Relaxed structures from a DFT study of O at the coincidence interface of Mo(110) with two sheets of graphene

They can include metastable forms and reference structures, such as a clean host or a free molecule. Learned potentials proposed many of the starting structures, and made any amorphous part.

A periodic cell (128 Mo and 1 O atoms), relaxed in r2SCAN+rVV10:
129
Lattice="12.5754 0 0 0 12.5754 0 0 0 12.5754" pbc="T T T"
Mo 3.116 3.124 0.043
Mo 6.296 3.126 0.024
Mo 9.435 3.14 0.004
Mo 12.567 3.139 0
Mo 3.115 6.306 0.044
Mo 6.295 6.301 0.024
Mo 9.433 6.288 0.003
Mo 12.566 6.289 0.001
Mo 3.139 9.435 0.001
Mo 6.286 9.434 -0.001
Mo 9.43 9.43 0.001
Mo 12.571 9.432 0
Mo 3.139 12.569 0.001
Mo 6.288 12.569 0
Mo 9.431 12.572 0.001
Mo 12.572 12.572 0
Mo 1.557 1.558 1.571
Mo 4.712 1.561 1.581
Mo 7.864 1.562 1.571
Mo 10.997 1.568 1.57
Mo 1.555 4.714 1.583
Mo 4.71 4.714 1.649
Mo 7.861 4.714 1.583
Mo 10.997 4.714 1.572
Mo 1.555 7.87 1.571
Mo 4.712 7.867 1.582
Mo 7.863 7.866 1.571
Mo 10.997 7.86 1.571
Mo 1.565 11.002 1.569
Mo 4.711 11.002 1.572
Mo 7.856 11.001 1.57
Mo 10.999 11.002 1.569
Mo 3.128 3.132 3.143
Mo 6.293 3.131 3.143
Mo 9.432 3.139 3.143
Mo 12.563 3.139 3.143
Mo 3.127 6.297 3.143
Mo 6.292 6.296 3.143
Mo 9.43 6.288 3.143
Mo 12.562 6.289 3.143
Mo 3.136 9.437 3.143
Mo 6.285 9.436 3.143
Mo 9.426 9.429 3.143
Mo 12.57 9.431 3.143
Mo 3.135 12.568 3.143
Mo 6.285 12.567 3.143
Mo 9.427 12.573 3.142
Mo 12.57 12.573 3.143
Mo 4.71 4.713 4.638
Mo 1.556 1.558 4.715
Mo 4.711 1.561 4.705
Mo 7.864 1.562 4.715
Mo 10.998 1.567 4.715
Mo 1.556 4.714 4.703
Mo 7.861 4.713 4.703
Mo 10.998 4.713 4.714
Mo 1.555 7.869 4.715
Mo 4.71 7.866 4.705
Mo 7.863 7.866 4.714
Mo 10.998 7.86 4.715
Mo 1.566 11.001 4.716
Mo 4.712 11.001 4.714
Mo 7.857 11.001 4.716
Mo 10.999 11.001 4.718
Mo 3.116 3.124 6.246
Mo 3.115 6.305 6.243
Mo 6.296 3.125 6.26
Mo 9.435 3.138 6.282
Mo 12.567 3.139 6.287
Mo 6.295 6.301 6.26
Mo 9.434 6.288 6.282
Mo 12.566 6.288 6.286
Mo 3.137 9.435 6.286
Mo 6.286 9.434 6.286
Mo 9.428 9.429 6.284
Mo 12.57 9.431 6.287
Mo 3.138 12.567 6.286
Mo 6.286 12.568 6.285
Mo 9.43 12.571 6.283
Mo 12.571 12.572 6.287
Mo 4.668 4.718 7.533
Mo 4.71 1.561 7.844
Mo 7.881 4.714 7.83
Mo 4.709 7.864 7.845
Mo 1.574 1.572 7.869
Mo 7.864 1.563 7.862
Mo 11.003 1.567 7.859
Mo 1.567 4.715 7.851
Mo 11 4.713 7.86
Mo 1.572 7.856 7.869
Mo 7.862 7.862 7.863
Mo 11.001 7.86 7.86
Mo 1.569 11.002 7.859
Mo 4.715 11.001 7.862
Mo 7.86 11.001 7.86
Mo 11 11.001 7.86
Mo 3.117 3.116 9.432
Mo 6.327 3.108 9.429
Mo 9.434 3.142 9.43
Mo 12.571 3.146 9.431
O 4.993 4.695 9.432
Mo 3.108 6.318 9.432
Mo 6.316 6.309 9.428
Mo 9.431 6.285 9.43
Mo 12.567 6.282 9.431
Mo 3.146 9.435 9.431
Mo 6.283 9.428 9.43
Mo 9.43 9.431 9.43
Mo 12.572 9.431 9.431
Mo 3.147 12.569 9.431
Mo 6.285 12.571 9.43
Mo 9.432 12.57 9.43
Mo 12.573 12.572 9.431
Mo 1.574 1.573 10.991
Mo 4.711 1.562 11.018
Mo 7.864 1.563 11
Mo 11.003 1.567 11.002
Mo 1.567 4.714 11.011
Mo 7.881 4.713 11.031
Mo 11.001 4.714 11.001
Mo 1.572 7.855 10.992
Mo 4.71 7.865 11.017
Mo 7.862 7.862 11
Mo 11.001 7.86 11.002
Mo 1.569 11.002 11.001
Mo 4.715 11.002 11
Mo 7.86 11 11.003
Mo 11 11.002 11.002
Mo 4.662 4.717 11.329

A periodic cell (128 Mo and 1 O atoms), relaxed in r2SCAN+rVV10:
129
Lattice="12.5754 0 0 0 12.5754 0 0 0 12.5754" pbc="T T T"
O 1.573 1.316 -0.001
Mo 6.293 3.133 0
Mo 9.428 3.132 0.001
Mo 12.549 3.162 0.002
Mo 0.006 6.284 0.001
Mo 3.14 6.284 -0.001
Mo 6.29 6.282 0
Mo 9.432 6.282 0.001
Mo 0.003 9.422 0.002
Mo 3.144 9.422 0
Mo 6.291 9.423 -0.001
Mo 9.431 9.423 0.001
Mo 12.555 12.535 0.004
Mo 6.289 12.57 0
Mo 9.434 12.569 0.001
Mo 4.724 1.569 1.587
Mo 7.862 1.564 1.57
Mo 10.998 1.568 1.588
Mo 1.574 4.713 1.581
Mo 4.715 4.707 1.562
Mo 7.861 4.711 1.572
Mo 11.008 4.706 1.561
Mo 1.574 7.853 1.571
Mo 4.72 7.853 1.572
Mo 7.861 7.855 1.571
Mo 11.002 7.852 1.571
Mo 1.574 10.974 1.6
Mo 4.721 10.993 1.568
Mo 7.861 10.995 1.571
Mo 11 10.992 1.568
Mo 1.57 1.61 1.904
Mo 6.294 3.14 3.144
Mo 9.427 3.141 3.146
Mo -0.001 6.288 3.146
Mo 3.148 6.288 3.145
Mo 6.292 6.283 3.144
Mo 9.431 6.284 3.146
Mo 3.149 9.421 3.147
Mo 6.291 9.425 3.146
Mo 9.433 9.425 3.147
Mo 12.574 9.421 3.148
Mo 6.294 12.569 3.146
Mo 9.428 12.568 3.146
Mo 3.164 3.163 3.186
Mo 12.557 3.164 3.189
Mo 3.162 12.559 3.171
Mo 12.561 12.559 3.172
Mo 4.726 1.568 4.727
Mo 7.861 1.568 4.717
Mo 10.996 1.568 4.727
Mo 1.574 4.724 4.728
Mo 4.729 4.723 4.716
Mo 7.861 4.714 4.716
Mo 10.993 4.723 4.716
Mo 1.573 7.856 4.718
Mo 4.719 7.857 4.716
Mo 7.861 7.856 4.713
Mo 11.002 7.856 4.715
Mo 1.574 10.992 4.728
Mo 4.726 10.991 4.716
Mo 7.86 10.998 4.715
Mo 10.996 10.99 4.717
Mo 1.573 1.569 4.795
Mo 6.296 3.143 6.288
Mo 9.425 3.143 6.288
Mo 3.157 3.151 6.288
Mo 12.565 3.152 6.289
Mo 3.149 6.292 6.288
Mo 6.289 6.284 6.288
Mo 9.432 6.284 6.289
Mo 12.573 6.292 6.288
Mo 3.147 9.423 6.288
Mo 6.289 9.427 6.287
Mo 9.433 9.428 6.289
Mo 12.574 9.424 6.288
Mo 3.157 12.562 6.288
Mo 6.296 12.569 6.288
Mo 9.427 12.57 6.289
Mo 12.566 12.562 6.288
Mo 1.573 1.568 7.78
Mo 4.726 1.568 7.849
Mo 10.996 1.568 7.849
Mo 1.573 4.723 7.849
Mo 1.573 10.992 7.848
Mo 7.861 1.568 7.859
Mo 4.729 4.723 7.86
Mo 7.861 4.714 7.861
Mo 10.992 4.722 7.861
Mo 1.574 7.856 7.859
Mo 4.72 7.857 7.862
Mo 7.861 7.855 7.863
Mo 11.003 7.856 7.861
Mo 4.726 10.99 7.861
Mo 7.861 10.998 7.86
Mo 10.996 10.99 7.86
Mo 6.295 3.141 9.431
Mo 9.427 3.139 9.431
Mo 3.164 3.162 9.387
Mo 12.557 3.163 9.389
Mo 3.147 6.288 9.431
Mo 6.29 6.284 9.431
Mo 9.43 6.283 9.432
Mo 12.573 6.288 9.431
Mo 3.147 9.42 9.428
Mo 6.29 9.424 9.428
Mo 9.431 9.424 9.431
Mo 12.574 9.42 9.429
Mo 3.162 12.558 9.403
Mo 6.294 12.568 9.43
Mo 9.428 12.567 9.431
Mo 12.561 12.559 9.406
Mo 1.577 1.611 10.672
Mo 4.724 1.569 10.988
Mo 7.86 1.564 11.007
Mo 10.998 1.569 10.989
Mo 1.573 4.712 10.995
Mo 4.714 4.705 11.015
Mo 7.86 4.711 11.006
Mo 11.008 4.706 11.015
Mo 1.573 7.853 11.005
Mo 4.719 7.852 11.006
Mo 7.861 7.854 11.005
Mo 11.002 7.852 11.004
Mo 1.572 10.974 10.977
Mo 4.721 10.993 11.009
Mo 7.861 10.994 11.004
Mo 11.001 10.992 11.007
Mo 3.172 3.162 12.574
Mo 3.169 12.534 12.574

A periodic cell (127 Mo and 1 O atoms), relaxed in r2SCAN+rVV10:
128
Lattice="12.5754 0 0 0 12.5754 0 0 0 12.5754" pbc="T T T"
Mo 6.234 0 0.001
Mo 9.263 -0.001 0.001
Mo 0.045 3.149 -0.001
Mo 3.152 3.141 -0.001
Mo 6.294 3.146 0
Mo 9.444 3.139 0
Mo 0.009 6.288 -0.001
Mo 3.157 6.288 -0.001
Mo 6.299 6.288 0
Mo 9.444 6.288 0
Mo 0.044 9.426 0
Mo 3.152 9.436 0
Mo 6.295 9.43 0
Mo 9.445 9.437 0
Mo 11.07 1.535 1.532
Mo 11.07 11.043 1.532
Mo 1.578 1.572 1.57
Mo 4.721 1.573 1.572
Mo 7.859 1.581 1.579
Mo 1.583 4.723 1.572
Mo 4.724 4.716 1.571
Mo 7.872 4.717 1.57
Mo 11.015 4.708 1.568
Mo 1.584 7.854 1.572
Mo 4.724 7.862 1.572
Mo 7.872 7.861 1.57
Mo 11.014 7.869 1.57
Mo 1.579 11.006 1.57
Mo 4.721 11.005 1.571
Mo 7.86 10.998 1.578
Mo 0.043 0 3.149
Mo 3.152 0 3.14
Mo 6.293 0.001 3.146
Mo 9.444 0 3.139
Mo 0.001 3.134 3.132
Mo 3.139 3.139 3.137
Mo 6.29 3.148 3.147
Mo 9.448 3.136 3.134
Mo 0.01 6.288 3.144
Mo 3.155 6.289 3.145
Mo 6.3 6.289 3.146
Mo 9.444 6.288 3.142
Mo 0.001 9.442 3.133
Mo 3.139 9.438 3.137
Mo 6.289 9.43 3.147
Mo 9.449 9.441 3.134
Mo 1.584 1.574 4.721
Mo 4.724 1.572 4.714
Mo 7.873 1.571 4.715
Mo 11.015 1.571 4.706
Mo 1.583 4.715 4.714
Mo 4.728 4.717 4.715
Mo 7.872 4.717 4.716
Mo 11.016 4.714 4.711
Mo 1.583 7.862 4.714
Mo 4.728 7.861 4.714
Mo 7.873 7.861 4.715
Mo 11.016 7.863 4.711
Mo 1.584 11.003 4.721
Mo 4.725 11.005 4.713
Mo 7.873 11.006 4.715
Mo 11.015 11.006 4.707
Mo 0.009 0 6.288
Mo 3.155 0 6.287
Mo 6.298 0.001 6.288
Mo 9.445 0.001 6.288
Mo 0.009 3.145 6.287
Mo 3.155 3.147 6.288
Mo 6.3 3.147 6.287
Mo 9.444 3.143 6.288
Mo 0 6.288 6.287
Mo 3.145 6.288 6.287
Mo 6.291 6.288 6.288
Mo 9.428 6.288 6.287
Mo 0.01 9.431 6.287
Mo 3.156 9.429 6.288
Mo 6.301 9.429 6.287
Mo 9.444 9.433 6.288
Mo 1.584 1.573 7.853
Mo 4.725 1.572 7.861
Mo 7.873 1.571 7.86
Mo 11.015 1.571 7.867
Mo 1.583 4.715 7.86
Mo 4.729 4.716 7.86
Mo 7.873 4.715 7.859
Mo 11.016 4.713 7.863
Mo 1.583 7.86 7.859
Mo 4.729 7.861 7.86
Mo 7.873 7.861 7.86
Mo 11.017 7.863 7.862
Mo 1.584 11.003 7.853
Mo 4.724 11.005 7.86
Mo 7.873 11.005 7.859
Mo 11.015 11.005 7.868
Mo 0.045 0 9.427
Mo 3.153 0 9.434
Mo 6.294 0 9.43
Mo 9.445 0 9.438
Mo 0.001 3.134 9.441
Mo 3.139 3.137 9.437
Mo 6.289 3.147 9.429
Mo 9.449 3.134 9.442
Mo 0.01 6.288 9.43
Mo 3.156 6.288 9.429
Mo 6.301 6.288 9.429
Mo 9.445 6.287 9.433
Mo 0.002 9.441 9.442
Mo 3.139 9.438 9.437
Mo 6.29 9.429 9.429
Mo 9.449 9.442 9.442
Mo 11.072 1.532 11.043
Mo 1.58 1.573 11.003
Mo 4.722 1.572 11.004
Mo 7.86 1.579 10.997
Mo 1.584 4.722 11.001
Mo 4.725 4.715 11.004
Mo 7.872 4.717 11.004
Mo 11.015 4.707 11.005
Mo 1.583 7.854 11.002
Mo 4.725 7.861 11.004
Mo 7.872 7.86 11.004
Mo 11.014 7.868 11.005
Mo 1.58 11.003 11.003
Mo 4.722 11.004 11.003
Mo 7.86 10.997 10.996
Mo 11.072 11.042 11.042
Mo 3.094 0.001 12.574
O 11.294 0.001 12.574

A periodic cell (88 C, 96 Mo and 1 O atoms), relaxed in r2SCAN+rVV10 with the first 60 atoms held:
185
Lattice="1.8149 10.2666 0 -9.9819 5.1333 0 1.5356 -0.8638 19.158" pbc="T T T"
C -5.473 10.73 13.515
C -4.086 11.024 13.556
C -4.894 8.398 13.664
C -3.52 8.694 13.7
C -5.863 9.403 13.68
C -3.122 10.023 13.72
C -6.438 11.729 13.681
C -6.036 13.057 13.738
C -4.665 13.352 13.743
C -3.699 12.345 13.768
C -5.284 7.086 13.942
C -6.088 4.4 14.004
C 2.191 6.304 14.019
C -2.564 7.698 13.98
C -7.204 9.109 14.049
C -6.99 14.052 14.034
C -4.173 2.376 14.132
C -4.732 4.732 14.127
C -8.411 5.111 14.133
C -7.046 5.419 14.098
C -4.325 6.07 14.054
C -2.96 6.374 14.087
C -6.639 6.76 14.107
C -1.772 10.313 14.091
C 1.794 4.966 14.169
C 1.209 7.289 14.19
C -7.604 7.77 14.231
C -1.184 7.99 14.183
C 1.611 8.627 14.218
C -0.783 9.33 14.216
C 0.599 0.989 14.321
C -1.795 1.696 14.327
C 0.995 2.318 14.279
C -3.769 3.719 14.279
C -2.386 4.034 14.284
C 0.403 4.657 14.289
C -1.989 5.363 14.285
C -0.193 6.996 14.263
C 0.618 9.624 14.3
C -1.373 11.651 14.26
C -0.797 0.695 14.408
C -1.396 3.029 14.396
C 0.005 3.324 14.389
C -0.593 5.658 14.356
Mo -6.158 7.075 16.447
Mo 1.085 1.962 16.542
Mo -7.962 4.524 16.469
Mo -5.227 4.489 16.457
Mo -2.489 4.467 16.54
Mo -3.43 7.044 16.461
Mo 2.043 7.047 16.482
Mo -0.707 7.073 16.534
Mo -7.042 9.609 16.457
Mo -4.327 9.641 16.536
Mo -1.64 9.649 16.503
Mo 1.114 9.608 16.546
Mo -5.235 12.199 16.531
Mo -2.529 12.222 16.48
Mo -1.604 1.899 16.568
Mo 0.206 4.518 16.552
Mo -3.155 2.805 1.737
Mo -0.421 2.799 1.727
Mo -9.5 5.364 1.724
Mo -6.792 5.373 1.714
Mo -4.065 5.375 1.725
Mo -1.329 5.368 1.729
Mo -7.689 7.933 1.718
Mo -4.973 7.94 1.72
Mo -2.236 7.932 1.733
Mo 0.484 7.934 1.731
Mo -8.593 10.501 1.726
Mo -5.878 10.499 1.713
Mo -3.152 10.498 1.725
Mo -0.431 10.504 1.735
Mo -6.78 13.066 1.719
Mo -4.066 13.07 1.724
Mo -7.695 4.088 3.944
Mo -4.978 4.099 3.93
Mo -2.242 4.09 3.949
Mo 0.471 4.094 3.946
Mo -8.599 6.656 3.94
Mo -5.879 6.654 3.934
Mo -3.148 6.65 3.946
Mo -6.793 9.222 3.944
Mo -4.061 9.22 3.935
Mo -1.337 9.221 3.942
Mo 1.382 9.218 3.939
Mo -7.687 11.783 3.942
Mo -4.968 11.787 3.936
Mo -2.247 11.793 3.941
Mo -1.337 1.522 3.952
Mo -0.426 6.654 3.957
Mo -3.184 2.844 6.14
Mo -7.701 7.93 6.134
Mo -4.972 7.935 6.126
Mo -5.883 10.501 6.13
Mo -3.14 10.523 6.143
Mo 0.492 0.218 6.166
Mo -0.446 2.812 6.192
Mo -6.787 5.364 6.156
Mo -4.067 5.381 6.15
Mo -1.352 5.365 6.207
Mo 1.369 5.368 6.192
Mo -2.236 7.945 6.165
Mo 0.481 7.913 6.156
Mo -0.424 10.514 6.167
Mo -6.785 13.063 6.154
Mo -4.058 13.082 6.153
Mo -1.467 1.608 8.246
Mo -4.944 4.096 8.332
Mo -5.902 6.647 8.308
Mo -8.574 6.659 8.343
Mo -3.166 6.702 8.326
Mo -6.779 9.165 8.3
Mo -1.344 9.212 8.343
Mo 1.364 9.158 8.302
Mo -4.075 9.261 8.277
Mo -4.969 11.818 8.289
Mo -2.23 11.786 8.34
Mo -7.634 4.054 8.357
Mo -2.247 4.126 8.369
Mo 0.505 4.09 8.381
Mo -0.442 6.681 8.386
Mo -7.687 11.759 8.354
O -0.13 0.614 9.245
C -5.749 7.953 10.443
C -4.34 8.249 10.449
C -4.936 10.584 10.404
C -5.145 5.621 10.544
C -3.937 9.58 10.503
C -6.34 10.293 10.457
C -4.533 11.921 10.511
C -5.544 4.283 10.62
C -3.745 5.914 10.627
C -6.154 6.617 10.587
C -3.348 7.243 10.579
C -1.965 7.557 10.575
C -6.742 8.958 10.566
C -2.54 9.899 10.56
C -7.313 11.309 10.632
C -3.132 12.219 10.646
C -5.533 12.929 10.564
C -4.553 3.291 10.748
C -6.956 4.001 10.657
C 1.301 5.853 10.676
C -1.008 6.537 10.731
C -1.552 8.905 10.688
C -6.92 12.642 10.721
C 0.895 4.509 10.813
C 0.35 6.884 10.764
C -8.115 8.637 10.78
C -2.137 11.235 10.768
C -2.78 4.907 10.895
C -1.416 5.208 10.939
C -7.531 6.319 10.891
C -3.183 3.583 11.02
C -7.921 4.984 11
C 0.753 8.207 11.024
C -0.455 4.2 11.081
C -8.498 7.317 11.085
C 2.119 8.505 11.088
C -0.215 9.214 11.071
C -0.799 11.522 11.212
C -2.228 2.589 11.307
C 2.532 9.812 11.333
C -0.842 2.89 11.387
C 0.163 10.518 11.399
C -0.259 0.549 11.543
C 0.14 1.892 11.464
Mo -6.167 3.218 18.641
Mo -7.051 5.782 18.635
Mo -4.335 5.793 18.632
Mo -5.227 8.356 18.634
Mo -6.146 10.933 18.647
Mo 0.208 0.65 18.704
Mo -3.451 3.214 18.674
Mo -0.702 3.22 18.714
Mo 2.045 3.226 18.667
Mo -1.614 5.787 18.692
Mo 1.131 5.795 18.67
Mo -2.515 8.339 18.664
Mo 0.203 8.347 18.676
Mo 2.921 8.358 18.668
Mo -3.439 10.906 18.655
Mo -0.727 10.906 18.682

A periodic cell (88 C, 96 Mo and 1 O atoms), relaxed in r2SCAN+rVV10 with the first 60 atoms held:
185
Lattice="1.8149 10.2666 0 -9.9819 5.1333 0 1.5356 -0.8638 19.158" pbc="T T T"
C -5.473 10.73 13.515
C -4.086 11.024 13.556
C -4.894 8.398 13.664
C -3.52 8.694 13.7
C -5.863 9.403 13.68
C -3.122 10.023 13.72
C -6.438 11.729 13.681
C -6.036 13.057 13.738
C -4.665 13.352 13.743
C -3.699 12.345 13.768
C -5.284 7.086 13.942
C -6.088 4.4 14.004
C 2.191 6.304 14.019
C -2.564 7.698 13.98
C -7.204 9.109 14.049
C -6.99 14.052 14.034
C -4.173 2.376 14.132
C -4.732 4.732 14.127
C -8.411 5.111 14.133
C -7.046 5.419 14.098
C -4.325 6.07 14.054
C -2.96 6.374 14.087
C -6.639 6.76 14.107
C -1.772 10.313 14.091
C 1.794 4.966 14.169
C 1.209 7.289 14.19
C -7.604 7.77 14.231
C -1.184 7.99 14.183
C 1.611 8.627 14.218
C -0.783 9.33 14.216
C 0.599 0.989 14.321
C -1.795 1.696 14.327
C 0.995 2.318 14.279
C -3.769 3.719 14.279
C -2.386 4.034 14.284
C 0.403 4.657 14.289
C -1.989 5.363 14.285
C -0.193 6.996 14.263
C 0.618 9.624 14.3
C -1.373 11.651 14.26
C -0.797 0.695 14.408
C -1.396 3.029 14.396
C 0.005 3.324 14.389
C -0.593 5.658 14.356
Mo -6.158 7.075 16.447
Mo 1.085 1.962 16.542
Mo -7.962 4.524 16.469
Mo -5.227 4.489 16.457
Mo -2.489 4.467 16.54
Mo -3.43 7.044 16.461
Mo 2.043 7.047 16.482
Mo -0.707 7.073 16.534
Mo -7.042 9.609 16.457
Mo -4.327 9.641 16.536
Mo -1.64 9.649 16.503
Mo 1.114 9.608 16.546
Mo -5.235 12.199 16.531
Mo -2.529 12.222 16.48
Mo -1.604 1.899 16.568
Mo 0.206 4.518 16.552
Mo -3.148 2.799 1.741
Mo -0.413 2.792 1.731
Mo -9.493 5.357 1.725
Mo -6.781 5.369 1.72
Mo -4.061 5.37 1.73
Mo -1.323 5.363 1.738
Mo -7.682 7.928 1.716
Mo -4.963 7.936 1.719
Mo -2.234 7.924 1.732
Mo 0.486 7.929 1.734
Mo -8.588 10.498 1.728
Mo -5.873 10.497 1.72
Mo -3.145 10.495 1.734
Mo -0.425 10.497 1.738
Mo -6.775 13.063 1.716
Mo -4.06 13.065 1.725
Mo -1.33 1.51 3.947
Mo -7.682 4.082 3.946
Mo -4.961 4.088 3.942
Mo 0.488 4.081 3.947
Mo -5.874 6.655 3.934
Mo -6.775 9.211 3.937
Mo -4.049 9.21 3.943
Mo 1.398 9.209 3.944
Mo -7.69 11.784 3.95
Mo -4.963 11.784 3.937
Mo -2.239 11.785 3.943
Mo -2.234 4.081 3.954
Mo -8.592 6.645 3.951
Mo -3.139 6.647 3.952
Mo -0.427 6.651 3.955
Mo -1.324 9.212 3.959
Mo -4.078 5.385 6.148
Mo 1.385 5.359 6.146
Mo -4.959 7.933 6.143
Mo -5.872 10.497 6.124
Mo -3.127 10.514 6.147
Mo -0.408 10.468 6.147
Mo -4.043 13.084 6.149
Mo 0.493 0.217 6.179
Mo -3.135 2.809 6.171
Mo -0.406 2.775 6.175
Mo -6.776 5.366 6.163
Mo -1.343 5.366 6.209
Mo -7.684 7.915 6.162
Mo -2.241 7.917 6.199
Mo 0.482 7.927 6.212
Mo -6.783 13.065 6.151
Mo -1.33 1.442 8.29
Mo -7.693 4.104 8.338
Mo -4.942 4.083 8.332
Mo -2.335 4.137 8.283
Mo 0.534 4.081 8.349
Mo -5.856 6.656 8.326
Mo -6.787 9.204 8.311
Mo -4.068 9.268 8.285
Mo -7.667 11.717 8.317
Mo -4.959 11.826 8.278
Mo -2.224 11.77 8.334
Mo -8.521 6.595 8.373
Mo -0.394 6.625 8.402
Mo -3.143 6.686 8.393
Mo 1.377 9.176 8.395
Mo -1.347 9.251 8.361
O -0.965 3.122 9.269
C -6.505 10.482 10.441
C -5.097 10.778 10.425
C -5.906 8.15 10.486
C -4.5 8.446 10.516
C -4.098 9.774 10.511
C -2.705 10.095 10.498
C -4.692 12.109 10.506
C -7.089 12.828 10.539
C -5.692 13.117 10.469
C -7.109 4.187 10.584
C -6.304 6.814 10.619
C -6.913 9.148 10.588
C -1.738 9.081 10.645
C -7.49 11.491 10.595
C -3.294 12.425 10.584
C -5.703 4.479 10.659
C -5.306 5.82 10.676
C -3.519 7.432 10.692
C -2.146 7.733 10.701
C -2.296 11.439 10.686
C -4.71 3.494 10.777
C -8.097 5.19 10.776
C 1.124 6.033 10.778
C -3.914 6.108 10.827
C -7.706 6.527 10.791
C 0.163 7.049 10.786
C 0.572 8.395 10.756
C 1.932 8.712 10.768
C -0.382 9.424 10.798
C -1.193 6.718 10.913
C -8.28 8.848 10.921
C 0.518 -0.235 10.983
C -2.78 1.473 11.129
C 1.315 2.384 11.103
C 0.733 4.714 11.077
C 0.006 10.735 11.134
C -3.361 3.785 11.184
C -2.962 5.115 11.17
C -0.436 0.757 11.287
C -1.587 5.42 11.274
C -0.031 2.083 11.449
C -2.408 2.784 11.435
C -0.614 4.43 11.448
C -1.016 3.092 11.583
Mo -6.165 3.216 18.641
Mo -7.05 5.779 18.636
Mo -4.333 5.79 18.632
Mo -5.224 8.354 18.637
Mo -6.144 10.931 18.647
Mo 0.213 0.649 18.704
Mo -3.447 3.212 18.677
Mo -0.7 3.216 18.717
Mo 2.048 3.226 18.668
Mo -1.61 5.785 18.696
Mo 1.134 5.792 18.671
Mo -2.514 8.338 18.664
Mo 0.205 8.346 18.678
Mo 2.922 8.356 18.668
Mo -3.434 10.903 18.658
Mo -0.723 10.903 18.683
